r²SCAN, of the electrons alone, at long wavelengths predicts that yttrium silver cadmium phosphide (YAgCdP2) (space group No. 156) has a birefringence Δn of 0.072 and a refractive index n of 3.700.
r²SCAN, of the electrons alone, at long wavelengths predicts that cesium potassium selenide (CsK3Se2) (space group No. 224) has a birefringence Δn of 0.000 and a refractive index n of 1.783.
r²SCAN, of the electrons alone, at long wavelengths predicts that actinium copper tin selenide (AcCuSnSe3) (space group No. 63) has a birefringence Δn of 0.259 and a refractive index n of 3.206.
r²SCAN, of the electrons alone, at long wavelengths predicts that Br1 Cl1 I1 K1 (space group No. 12) has a birefringence Δn of 0.897 and a refractive index n of 1.929.
r²SCAN, of the electrons alone gives Br4 Cl1 O3 Y1 (space group No. 2) a birefringence Δn of 0.673 and a refractive index n of 2.010.
r²SCAN, of the electrons alone, at long wavelengths predicts that Be1 O6 P2 (space group No. 88) has a birefringence Δn of 0.005 and a refractive index n of 1.466.
HSE06, of the electrons alone, at long wavelengths predicts that B6 Ba2 Ca1 O12 (space group No. 148) has a birefringence Δn of 0.121 and a refractive index n of 1.619.
r²SCAN, of the electrons alone, at long wavelengths predicts that O2 Te1 (space group No. 19) has a birefringence Δn of 0.117 and a refractive index n of 2.188. As measured, O2 Te1 (phase not stated) has a refractive index of 2.279 (linear index). As measured, O2 Te1 (tellurite, Pbca) has a size of the birefringence of 0.35 (single crystal, at 671 nm).
r²SCAN, of the electrons alone, at long wavelengths gives Na2O2 (space group P-62m) a birefringence Δn of 0.166 and a refractive index n of 1.538.
r²SCAN, of the electrons alone, at long wavelengths predicts that MgSnGeTe3 (space group P3m1) has a birefringence Δn of 0.501 and a refractive index n of 4.860.
r²SCAN, of the electrons alone, at long wavelengths predicts that Cs1 I1 O6 Sb4 (space group No. 191) has a birefringence Δn of 0.364 and a refractive index n of 2.025.
r²SCAN, of the electrons alone predicts that LaBi2O4I (space group P4/mmm) has a birefringence Δn of 0.251 and a refractive index n of 2.476.
r²SCAN, of the electrons alone, at long wavelengths predicts that NbWO5(ClO2) (space group P-1) has a birefringence Δn of 0.380 and a refractive index n of 2.133.
r²SCAN, of the electrons alone gives magnesium beryllium bromide (MgBeBr4) (space group No. 12) a birefringence Δn of 0.085 and a refractive index n of 1.789.
HSE06, of the electrons alone, at long wavelengths predicts that C1 F1 N2 Sc1 (space group No. 47) has a birefringence Δn of 0.670 and a refractive index n of 1.824.
r²SCAN, of the electrons alone, at long wavelengths gives F2 K3 Na1 O6 P2 (space group No. 164) a birefringence Δn of 0.019 and a refractive index n of 1.487.
r²SCAN, of the electrons alone, at long wavelengths gives Ba2ReO5(CN) (space group Pm) a birefringence Δn of 0.120 and a refractive index n of 1.836.
r²SCAN, of the electrons alone gives As1 Br2 Hf1 N1 (space group No. 11) a birefringence Δn of 0.529 and a refractive index n of 2.321.
r²SCAN, of the electrons alone, at long wavelengths predicts that alpha-HfNBr has a birefringence Δn of 0.476 and a refractive index n of 2.217.
r²SCAN, of the electrons alone, at long wavelengths predicts that demicheleite-(I) (BiSI) (space group No. 62) has a birefringence Δn of 0.649 and a refractive index n of 2.947.
HSE06, of the electrons alone, at long wavelengths predicts that magnesium zinc arsenide (MgZn2As2) (space group No. 164) has a birefringence Δn of 0.000 and a refractive index n of 3.500.
r²SCAN, of the electrons alone, at long wavelengths predicts that indium aluminum arsenide (InAl2As3) (space group No. 44) has a birefringence Δn of 0.016 and a refractive index n of 3.031.
r²SCAN, of the electrons alone, at long wavelengths gives Ba1 Cl1 H1 O1 (space group No. 186) a birefringence Δn of 0.020 and a refractive index n of 1.638.
r²SCAN, of the electrons alone predicts that Li2NbOCl4 (space group C2/m) has a birefringence Δn of 0.360 and a refractive index n of 2.003.
r²SCAN, of the electrons alone, at long wavelengths predicts that Zn(OH)I (space group Cc) has a birefringence Δn of 0.158 and a refractive index n of 1.831.
HSE06, of the electrons alone, at long wavelengths predicts that Ba1 O6 Pb1 Si2 (space group No. 225) has a birefringence Δn of 0.000 and a refractive index n of 2.170.
r²SCAN, of the electrons alone, at long wavelengths predicts that silver niobium telluride (Ag3NbTe4) (space group No. 215) has a birefringence Δn of 0.000 and a refractive index n of 2.683.